Computed values

perovskite SrTiO3:Zr (1 Zr_Ti per 4 f.u.), stress-free by r2SCAN+rVV10 (remark: not checked against measurements) → energy relative to 0.75 perovskite SrTiO3 + 0.25 perovskite SrZrO3 60.2 meV per formula unit